Relaxed structures from a DFT study of these cases:
- an O vacancy with added H near the interface of amorphous SiO2 on β-Ga2O3(-201)
- an O vacancy near the interface of amorphous SiO2 on β-Ga2O3(-201)

They can include metastable forms and reference structures, such as a clean host or a free molecule. Learned potentials proposed many of the starting structures, and made any amorphous part.

A periodic cell (Ga60HO155Si33, charge +3), relaxed in r2SCAN:
249
Lattice="10.5862 0 0 0.3246 10.5813 0 0 0 27.0751" pbc="T T T"
Ga 4.108 6.837 0.338
Ga 8.014 0.591 0.367
Ga 10.293 2.878 0.604
Ga 1.784 4.756 0.668
O 9.805 1.097 0.829
O 3.533 5.161 0.868
O 5.843 7.165 0.909
O 8.075 9.389 0.882
O 8.987 6.499 1.003
O 1.44 3.035 1.138
O 2.073 0.336 1.228
O 10.77 8.878 1.247
Ga 6.401 8.834 1.286
O 6.974 1.625 1.426
O 3.047 8.003 1.394
O 4.136 2.377 1.473
O 6.323 4.471 1.458
O 5.159 10.103 1.509
O 9.111 3.827 1.581
O 0.869 5.958 1.695
Ga 4.584 4.083 2.205
Ga 0.179 0.082 2.259
Ga 5.337 1.205 2.316
Ga 7.47 3.229 2.288
Ga 6.614 6.101 2.32
Ga 9.057 8.467 2.258
Ga 2.496 2.094 2.402
Ga 1.483 7.547 2.41
Ga 3.544 9.609 2.394
Ga 9.722 5.445 2.487
O 7.232 7.996 2.969
O 0.814 1.515 3.328
O 1.723 9.311 3.318
O 9.552 10.052 3.262
O 3.515 0.734 3.448
O 5.811 2.867 3.449
O 3.015 3.665 3.419
O 7.993 5.314 3.441
O 5.117 5.671 3.399
O 10.067 7.28 3.393
O 6.371 0.111 3.653
O 8.534 2.293 3.692
O 4.545 8.551 3.684
O 10.717 4.401 3.763
O 2.323 6.554 3.806
Ga 8.052 0.601 4.141
Ga 10.249 2.685 4.168
Ga 1.863 4.82 4.192
Ga 4.063 6.873 4.225
Ga 6.218 9.038 4.225
Ga 5.641 3.054 5.24
Ga 9.981 7.286 5.245
Ga 1.581 9.402 5.19
Ga 3.461 0.915 5.276
Ga 7.823 5.191 5.266
O 5.125 1.401 5.904
O 7.307 3.548 5.912
O 9.482 5.649 5.944
O 1.047 7.771 5.879
O 3.237 9.836 5.862
O 0.101 0.01 6.013
O 7.922 0.679 6.049
O 8.786 8.468 6.009
O 2.308 2.114 6.075
O 10.126 2.796 6.072
O 4.502 4.224 6.094
O 1.722 4.9 6.082
O 6.646 6.375 6.051
O 3.9 7.019 6.092
O 6.062 9.141 6.069
Ga 0.75 1.53 7.036
Ga 8.355 2.425 7.04
Ga 2.132 6.652 7.031
Ga 9.447 10.006 6.992
Ga 6.145 0.321 7.09
Ga 2.942 3.645 7.061
Ga 10.561 4.518 7.074
Ga 5.1 5.773 7.059
Ga 7.252 7.896 7.064
Ga 4.275 8.784 7.075
O 9.541 1.185 8.066
O 1.156 3.289 8.127
O 3.33 5.398 8.082
O 0.611 6.041 8.14
O 5.503 7.543 8.087
O 2.736 8.172 8.116
O 7.657 9.619 8.081
O 4.902 10.323 8.118
O 6.846 1.828 8.189
O 9.001 3.909 8.219
O 1.719 0.496 8.349
O 10.431 8.963 8.298
O 3.941 2.612 8.399
O 6.105 4.74 8.385
O 8.266 6.836 8.384
Ga 10.008 7.252 8.76
Ga 1.564 9.377 8.827
Ga 3.419 0.922 8.936
Ga 5.647 3.03 8.876
Ga 7.813 5.131 8.866
Ga 9.362 1.331 9.872
Ga 3.131 5.535 9.886
Ga 5.288 7.725 9.898
Ga 7.474 9.73 9.908
Ga 1.031 3.391 9.964
O 4.798 6.049 10.49
O 9.13 10.285 10.481
O 0.369 1.821 10.627
O 2.669 3.905 10.62
O 6.981 8.046 10.586
O 5.958 0.262 10.719
O 2.096 6.807 10.712
O 9.915 7.296 10.667
O 4.191 8.931 10.666
O 1.348 9.463 10.691
O 3.141 1.146 10.777
O 5.71 3.204 10.794
O 10.455 4.623 10.849
O 7.663 5.218 10.842
O 8.288 2.324 11.279
Ga 8.227 7.031 11.527
Ga 5.622 4.888 11.606
Ga 0.635 6.192 11.641
Ga 10.28 9.213 11.608
Ga 2.715 8.374 11.728
Ga 6.433 1.676 11.796
Ga 8.95 4.129 11.804
Ga 1.497 0.678 11.879
Ga 4.655 10.418 11.909
Ga 3.524 2.737 12.004
O 8.75 8.614 12.508
O 10.405 0.183 12.675
O 4.822 1.552 12.72
O 2.963 9.99 12.699
O 4.234 4.312 12.844
O 0.762 7.857 12.809
Ga 9.135 1.42 12.904
O 1.919 2.282 12.936
O 1.456 5.135 12.986
O 8.846 5.91 13.019
O 6.162 6.036 13.03
O 3.683 7.242 12.969
O 5.732 9.324 13.116
O 7.481 0.745 13.299
O 9.643 3.156 13.306
Ga 7.504 9.492 13.483
Ga 3.14 5.629 13.557
Ga 0.841 3.528 13.729
H 6.257 5.478 13.816
Ga 5.311 7.689 13.798
Si 0.625 7.908 14.446
Si 8.456 6.603 14.498
O 7.339 7.8 14.485
O 0.929 9.405 14.93
O 1.706 6.842 15.019
O 9.814 7.301 15.035
O 0.748 4.205 15.425
O 4.738 7.282 15.445
O 7.905 5.34 15.451
O 9.277 0.422 15.604
O 7.711 2.62 15.739
O 3.171 5.134 15.729
Si 1.526 5.503 15.944
O 5.644 4.159 16.146
Si 0.53 10.474 16.071
Si 7.255 4.085 16.235
O 1.155 1.203 16.269
Si 8.13 1.201 16.456
O 3.278 2.782 16.56
Si 4.103 4.149 16.689
Si 4.757 8.105 16.794
O 6.844 0.333 16.888
O 3.84 9.461 16.854
O 6.305 8.498 17.153
O 0.908 5.98 17.33
Si 2.075 2.025 17.355
O 0.513 9.617 17.417
O 8.897 1.655 17.805
O 7.804 4.107 17.903
O 4.115 7.229 18.01
Si 6.694 9.799 18.023
O 4.149 4.655 18.223
O 2.879 1.056 18.337
O 1.208 3.006 18.317
Si 3.735 10.129 18.35
O 9.063 6.27 18.553
O 6.318 6.13 18.67
Si 10.707 6.298 18.709
O 5.309 10.165 18.835
Si 8.347 2.708 18.863
Si 4.692 6.038 18.912
Si 0.933 9.256 18.94
Si 7.735 5.506 19.012
O 7.95 9.526 19.011
O 0.537 7.729 19.242
O 2.531 9.382 19.166
O 6.955 2.28 19.527
Si 0.579 3.55 19.723
O 0.577 5.163 19.735
O 9.587 3.116 19.757
O 10.505 10.182 19.81
Si 8.965 9.849 20.256
O 4.258 6.165 20.436
O 7.717 4.886 20.467
O 8.064 0.553 21.022
Si 6.852 1.602 21.043
O 1.283 3.095 21.07
O 5.42 0.918 21.247
O 9.059 8.62 21.294
O 3.259 10.326 21.701
Si 7.196 4.398 21.968
Si 4.306 5.678 22.003
O 3.475 2.346 22.129
O 7.253 2.786 22.053
O 5.644 4.774 22.119
Si 4.068 0.861 22.154
Si 2.267 3.377 22.339
O 2.947 4.846 22.302
O 0.849 8.841 22.515
Si 9.792 8.724 22.757
Si 2.131 9.819 22.822
O 8.22 5.06 22.997
O 4.464 6.92 23.005
O 1.163 0.628 23.309
O 9.243 10.088 23.453
O 9.278 7.422 23.564
O 4.519 0.554 23.67
O 1.43 3.136 23.724
O 3.048 9.229 24.008
Si 8.246 6.27 24.09
O 6.71 6.662 24.293
Si 0.891 1.759 24.408
Si 5.207 7.225 24.444
Si 4.383 9.937 24.642
O 5.513 8.809 24.683
O 9.898 1.644 24.755
Si 8.98 0.273 24.88
O 8.762 5.746 25.51
O 4.261 6.705 25.622
O 7.661 0.728 25.661
O 1.632 1.461 25.834
O 9.929 9.695 25.855
O 4.062 10.528 26.115
O 0.235 7.224 26.275
O 1.8 9.389 26.328
Si 2.239 0.192 26.664
O 0.149 4.617 26.687
Si 9.797 6.017 26.703
Si 0.366 8.778 26.661

A periodic cell (Ga60HO155Si33, charge +3), relaxed in r2SCAN:
249
Lattice="10.5862 0 0 0.3246 10.5813 0 0 0 27.0751" pbc="T T T"
Ga 8.014 0.604 0.373
Ga 4.102 6.849 0.351
Ga 10.298 2.884 0.61
Ga 1.781 4.769 0.669
O 9.808 1.103 0.829
O 3.531 5.172 0.877
O 5.843 7.179 0.904
O 8.077 9.401 0.889
O 8.973 6.494 1.003
O 1.447 3.043 1.136
O 2.074 0.339 1.228
Ga 6.401 8.847 1.286
O 10.761 8.882 1.25
O 6.979 1.64 1.434
O 3.047 8.016 1.405
O 4.142 2.39 1.48
O 6.326 4.481 1.458
O 5.162 10.118 1.511
O 9.117 3.833 1.586
O 0.866 5.975 1.69
Ga 4.587 4.098 2.211
Ga 0.184 0.092 2.262
Ga 5.343 1.22 2.323
Ga 7.475 3.245 2.296
Ga 6.621 6.112 2.313
Ga 9.056 8.488 2.273
Ga 2.501 2.11 2.407
Ga 1.48 7.559 2.417
Ga 3.547 9.622 2.399
Ga 9.725 5.456 2.489
O 7.233 8.008 2.97
O 0.82 1.527 3.328
O 1.724 9.326 3.324
O 9.558 10.071 3.269
O 3.02 3.677 3.43
O 7.996 5.323 3.439
O 5.12 5.688 3.395
O 10.07 7.294 3.397
O 3.52 0.749 3.453
O 5.818 2.885 3.457
O 6.379 0.127 3.658
O 8.543 2.311 3.7
O 4.55 8.567 3.688
O 0.14 4.412 3.759
O 2.326 6.565 3.807
Ga 8.058 0.62 4.15
Ga 10.26 2.698 4.175
Ga 1.867 4.833 4.201
Ga 4.066 6.887 4.225
Ga 6.224 9.052 4.225
Ga 5.655 3.078 5.25
Ga 1.592 9.422 5.196
Ga 3.476 0.936 5.281
Ga 7.836 5.21 5.265
Ga 9.99 7.306 5.254
O 5.138 1.425 5.912
O 7.322 3.569 5.921
O 9.498 5.662 5.934
O 1.058 7.791 5.883
O 3.249 9.858 5.866
O 0.116 0.025 6.032
O 6.657 6.395 6.045
O 8.797 8.501 5.999
O 7.94 0.711 6.058
O 2.328 2.132 6.094
O 10.155 2.809 6.078
O 4.516 4.244 6.107
O 1.728 4.918 6.09
O 3.904 7.036 6.092
O 6.077 9.165 6.066
Ga 8.378 2.443 7.043
Ga 2.134 6.676 7.042
Ga 9.461 10.021 7.009
Ga 6.166 0.348 7.091
Ga 0.769 1.546 7.051
Ga 2.956 3.668 7.077
Ga 10.582 4.543 7.08
Ga 5.112 5.8 7.064
Ga 7.269 7.921 7.059
Ga 4.29 8.801 7.069
O 9.563 1.208 8.081
O 3.33 5.417 8.084
O 5.516 7.567 8.071
O 2.753 8.194 8.123
O 7.681 9.665 8.073
O 4.93 10.337 8.121
O 6.86 1.863 8.213
O 1.189 3.314 8.152
O 9.039 3.92 8.201
O 0.611 6.072 8.153
O 8.296 6.856 8.341
O 10.441 8.978 8.323
O 1.74 0.512 8.368
O 3.958 2.632 8.424
O 6.13 4.766 8.392
Ga 7.859 5.153 8.816
Ga 10.011 7.273 8.831
Ga 1.575 9.392 8.842
Ga 3.447 0.928 8.937
Ga 5.659 3.066 8.898
Ga 9.396 1.36 9.888
Ga 3.128 5.595 9.886
Ga 5.312 7.78 9.884
Ga 7.49 9.797 9.902
Ga 1.08 3.413 9.989
O 4.796 6.09 10.433
O 7.022 8.109 10.495
O 9.143 10.327 10.507
O 0.406 1.843 10.645
O 5.976 0.328 10.747
O 2.726 3.955 10.658
O 2.075 6.853 10.698
O 9.866 7.311 10.726
O 4.223 8.986 10.665
O 1.357 9.48 10.711
O 3.188 1.165 10.78
O 7.755 5.19 10.763
O 5.654 3.297 10.857
O 10.521 4.635 10.879
O 8.304 2.362 11.3
Ga 5.862 5.061 11.473
Ga 8.073 7.051 11.649
Ga 10.268 9.2 11.612
Ga 0.635 6.226 11.672
Ga 2.75 8.406 11.712
Ga 6.476 1.73 11.826
Ga 9.009 4.168 11.838
Ga 1.52 0.694 11.899
Ga 3.578 2.758 11.907
Ga 4.701 10.443 11.95
O 6.428 6.358 12.636
O 8.745 8.635 12.551
O 10.429 0.183 12.687
O 2.996 10.02 12.707
O 4.858 1.652 12.756
O 0.772 7.848 12.841
Ga 9.17 1.431 12.911
O 1.996 2.319 12.911
O 3.739 7.268 12.902
O 1.548 5.172 12.999
O 8.935 5.855 13.042
O 4.288 4.419 13.086
O 5.763 9.363 13.17
O 7.509 0.783 13.325
O 9.716 3.151 13.307
Ga 7.531 9.525 13.548
Ga 0.911 3.56 13.7
Ga 5.458 7.605 13.673
H 4.761 3.938 13.783
Ga 3.093 5.856 13.782
Si 8.45 6.532 14.508
O 7.382 7.775 14.524
Si 0.6 7.874 14.465
O 0.901 9.368 14.95
O 1.727 6.815 15.05
O 9.828 7.213 15.064
O 4.726 7.208 15.311
O 0.753 4.184 15.423
O 7.9 5.29 15.476
O 9.233 0.371 15.615
O 7.652 2.575 15.744
O 3.14 5.127 15.864
Si 1.49 5.468 16.003
Si 0.485 10.433 16.086
O 5.593 4.113 16.155
Si 7.215 4.05 16.232
O 1.107 1.164 16.277
Si 8.074 1.151 16.451
O 3.248 2.739 16.582
Si 4.733 8.002 16.693
Si 4.076 4.097 16.769
O 3.804 9.353 16.801
O 6.796 0.256 16.856
O 6.27 8.409 17.091
O 0.837 5.978 17.348
Si 2.044 1.961 17.362
O 0.471 9.564 17.425
O 8.825 1.601 17.808
O 7.755 4.072 17.907
O 4.092 7.102 17.901
Si 6.659 9.702 17.98
O 2.855 0.955 18.297
O 1.195 2.942 18.339
O 4.164 4.56 18.311
Si 3.703 10.023 18.298
O 9.015 6.239 18.573
O 6.289 6.114 18.709
Si 10.65 6.264 18.741
O 5.273 10.055 18.794
Si 8.289 2.668 18.861
Si 4.664 6.002 18.918
Si 0.895 9.205 18.947
Si 7.696 5.463 19.027
O 7.916 9.456 18.978
O 2.503 9.291 19.135
O 0.485 7.688 19.285
O 6.89 2.261 19.522
O 9.544 3.061 19.741
Si 0.533 3.495 19.729
O 0.533 5.108 19.734
O 10.468 10.143 19.806
Si 8.919 9.807 20.233
O 4.2 6.199 20.427
O 7.701 4.828 20.475
O 8.01 0.52 20.978
Si 6.792 1.562 21.027
O 1.218 3.052 21.087
O 5.367 0.859 21.221
O 9.007 8.595 21.291
O 3.2 10.291 21.685
Si 7.148 4.355 21.968
Si 4.261 5.667 21.985
Si 4.014 0.825 22.127
O 3.438 2.318 22.083
O 7.183 2.74 22.053
O 5.599 4.757 22.073
Si 2.234 3.348 22.328
O 2.907 4.82 22.267
O 0.795 8.818 22.519
Si 9.736 8.703 22.756
Si 2.082 9.79 22.82
O 8.16 5.017 23.01
O 4.422 6.886 23.01
O 1.132 0.606 23.308
O 9.193 10.071 23.453
O 4.46 0.539 23.649
O 9.219 7.396 23.555
O 1.424 3.111 23.727
O 3.008 9.202 24.002
Si 8.202 6.237 24.094
O 6.666 6.624 24.31
Si 0.869 1.739 24.408
Si 5.17 7.207 24.443
O 5.485 8.795 24.642
Si 4.347 9.916 24.624
O 9.873 1.634 24.741
Si 8.954 0.264 24.877
O 8.742 5.724 25.511
O 4.223 6.718 25.631
O 7.643 0.722 25.669
O 1.608 1.441 25.833
O 9.921 9.695 25.848
O 4.045 10.506 26.101
O 10.792 7.224 26.269
O 1.788 9.374 26.337
Si 2.227 0.178 26.664
O 0.144 4.62 26.688
Si 9.778 6.011 26.702
Si 0.348 8.774 26.664

A periodic cell (Ga60HO155Si33, charge +3), relaxed in r2SCAN:
249
Lattice="10.5862 0 0 0.3246 10.5813 0 0 0 27.0751" pbc="T T T"
Ga 8.032 0.565 0.338
Ga 4.107 6.835 0.337
Ga 10.315 2.865 0.576
Ga 1.789 4.754 0.648
O 9.813 1.092 0.814
O 3.538 5.155 0.873
O 5.839 7.148 0.92
O 8.083 9.37 0.864
O 9.003 6.502 0.99
O 2.072 0.332 1.221
O 1.447 3.044 1.157
O 10.783 8.87 1.225
Ga 6.412 8.816 1.275
O 6.98 1.612 1.375
O 4.128 2.362 1.441
O 6.331 4.471 1.429
O 3.048 7.998 1.384
O 9.126 3.829 1.536
O 5.159 10.082 1.477
O 0.876 5.959 1.669
Ga 0.196 0.069 2.237
Ga 7.495 3.215 2.219
Ga 4.59 4.07 2.156
Ga 9.075 8.443 2.229
Ga 5.344 1.18 2.254
Ga 6.62 6.086 2.322
Ga 2.505 2.083 2.403
Ga 1.487 7.538 2.405
Ga 3.55 9.596 2.386
Ga 9.737 5.438 2.472
O 7.247 7.986 2.958
O 9.57 10.035 3.227
O 0.828 1.496 3.319
O 1.742 9.299 3.309
O 3.533 0.725 3.436
O 5.826 2.845 3.355
O 8.008 5.308 3.421
O 5.143 5.624 3.434
O 10.091 7.272 3.376
O 3.064 3.638 3.452
O 6.381 0.107 3.624
O 8.545 2.285 3.649
O 0.156 4.378 3.725
O 4.569 8.532 3.663
O 2.35 6.526 3.775
Ga 8.076 0.583 4.098
Ga 10.261 2.67 4.15
Ga 1.877 4.802 4.177
Ga 4.081 6.862 4.216
Ga 6.238 9.032 4.211
Ga 5.683 3.032 5.107
Ga 7.828 5.214 5.25
Ga 10 7.291 5.235
Ga 1.608 9.396 5.184
Ga 3.465 0.924 5.267
O 1.078 7.758 5.847
O 3.273 9.831 5.838
O 5.142 1.425 5.88
O 7.31 3.547 5.86
O 9.507 5.638 5.886
O 7.972 0.665 5.995
O 10.161 2.782 6.048
O 6.651 6.398 6.032
O 8.804 8.483 5.974
O 0.458 10.579 6.013
O 2.309 2.118 6.064
O 1.751 4.893 6.071
O 3.908 6.986 6.083
O 6.081 9.146 6.055
O 4.673 4.063 6.33
Ga 6.19 0.29 7.038
Ga 0.771 1.506 7.049
Ga 8.415 2.406 6.978
Ga 2.128 6.666 7.048
Ga 9.477 9.995 6.993
Ga 2.846 3.645 7.114
Ga 10.548 4.535 7.08
Ga 5.12 5.873 7.114
Ga 7.291 7.912 7.061
Ga 4.283 8.819 7.102
Ga 5.546 3.138 7.923
O 6.831 1.873 8.029
O 9.56 1.183 8.062
O 9.004 3.911 8.125
O 3.322 5.402 8.09
O 0.598 6.062 8.117
O 5.501 7.574 8.092
O 2.747 8.189 8.101
O 7.687 9.655 8.064
O 4.936 10.36 8.102
O 1.153 3.299 8.152
O 8.313 6.841 8.299
O 10.464 8.954 8.286
O 1.773 0.493 8.351
O 3.885 2.635 8.43
O 6.134 4.795 8.406
Ga 7.873 5.149 8.842
Ga 10.014 7.267 8.833
Ga 1.582 9.389 8.851
Ga 3.471 0.928 9.002
Ga 9.407 1.319 9.885
Ga 3.151 5.519 9.912
Ga 5.314 7.703 9.938
Ga 7.47 9.786 9.913
Ga 1.107 3.36 10.014
O 4.821 6.002 10.474
O 7.027 8.081 10.464
O 9.157 10.268 10.455
O 0.436 1.777 10.614
H 6.643 3.829 10.701
O 2.749 3.883 10.688
O 7.883 5.224 10.72
O 2.096 6.796 10.712
O 9.888 7.302 10.715
O 4.224 8.941 10.675
O 1.358 9.439 10.705
O 5.985 0.347 10.759
O 3.154 1.135 10.821
O 10.551 4.588 10.861
O 8.36 2.309 11.24
O 6.004 3.507 11.357
Ga 8.033 6.993 11.637
Ga 10.251 9.156 11.603
Ga 0.618 6.202 11.657
Ga 2.743 8.366 11.73
Ga 9.006 4.156 11.803
Ga 1.504 0.647 11.896
Ga 6.464 1.698 11.93
Ga 4.665 10.446 11.942
Ga 5.372 5.172 12.018
Ga 3.473 2.798 12.165
O 8.706 8.613 12.516
O 10.403 0.149 12.668
O 4.795 1.616 12.75
O 6.4 6.466 12.713
O 2.976 9.978 12.72
O 0.773 7.854 12.838
Ga 9.174 1.426 12.876
O 3.737 7.225 12.933
O 1.874 2.282 12.991
O 1.425 5.171 13.034
O 4.104 4.415 13.118
O 8.895 5.873 13.054
O 5.752 9.408 13.188
O 7.513 0.785 13.332
O 9.645 3.155 13.313
Ga 7.534 9.512 13.552
Ga 0.816 3.57 13.766
Ga 3.015 5.806 13.788
Ga 5.415 7.692 13.767
Si 8.436 6.569 14.516
Si 0.598 7.89 14.465
O 7.39 7.841 14.585
O 0.898 9.383 14.962
O 1.714 6.824 15.055
O 9.825 7.238 15.061
O 4.699 7.276 15.38
O 0.72 4.208 15.482
O 7.889 5.334 15.496
O 9.234 0.392 15.628
O 7.658 2.61 15.759
O 3.113 5.157 15.91
Si 1.473 5.498 16.041
Si 0.486 10.452 16.099
Si 7.21 4.085 16.242
O 5.599 4.153 16.223
O 1.106 1.185 16.294
Si 8.083 1.188 16.464
O 3.251 2.755 16.59
Si 4.069 4.121 16.778
Si 4.713 8.058 16.761
O 6.801 0.304 16.886
O 3.787 9.41 16.856
O 6.252 8.46 17.148
Si 2.038 2 17.372
O 0.813 6.041 17.37
O 0.477 9.588 17.443
O 8.852 1.64 17.812
O 7.781 4.107 17.922
O 4.072 7.152 17.961
Si 6.65 9.762 18.012
O 2.828 1.012 18.346
O 1.188 3 18.334
O 4.128 4.588 18.328
Si 3.693 10.086 18.348
O 9.002 6.292 18.609
O 6.274 6.124 18.714
Si 10.637 6.313 18.769
O 5.268 10.128 18.829
Si 8.314 2.705 18.865
Si 4.649 6.017 18.936
Si 7.688 5.492 19.035
Si 0.895 9.245 18.97
O 7.91 9.501 19.004
O 2.497 9.342 19.182
O 0.484 7.731 19.321
O 6.922 2.279 19.529
Si 0.544 3.538 19.735
O 9.559 3.088 19.767
O 0.526 5.151 19.755
O 10.463 10.189 19.822
Si 8.92 9.836 20.251
O 7.69 4.856 20.484
O 4.206 6.206 20.454
O 8.003 0.528 21.024
Si 6.805 1.592 21.033
O 1.255 3.09 21.082
O 5.363 0.92 21.21
O 9.026 8.603 21.287
O 3.213 10.333 21.693
Si 7.153 4.376 21.976
Si 4.272 5.688 22.009
Si 4.033 0.858 22.139
O 7.195 2.764 22.065
O 5.605 4.774 22.113
O 3.444 2.345 22.157
Si 2.238 3.381 22.348
O 2.915 4.852 22.313
O 0.825 8.831 22.513
Si 9.767 8.705 22.742
Si 2.105 9.811 22.822
O 8.176 5.034 23.012
O 4.448 6.92 23.021
O 1.144 0.613 23.338
O 9.222 10.07 23.439
O 4.522 0.525 23.639
O 9.257 7.402 23.553
O 1.397 3.137 23.731
O 3.038 9.217 23.995
Si 8.227 6.253 24.09
O 6.698 6.66 24.315
Si 0.858 1.762 24.411
Si 5.192 7.216 24.456
Si 4.368 9.934 24.63
O 9.861 1.643 24.74
O 5.487 8.798 24.722
Si 8.961 0.26 24.857
O 8.763 5.731 25.506
O 7.64 0.697 25.642
O 4.244 6.677 25.627
O 9.931 9.697 25.841
O 1.578 1.479 25.855
O 4.041 10.57 26.084
O 0.24 7.221 26.249
O 1.804 9.393 26.312
Si 0.372 8.774 26.639
Si 2.224 0.205 26.652
O 0.169 4.612 26.662
Si 9.808 6.012 26.686
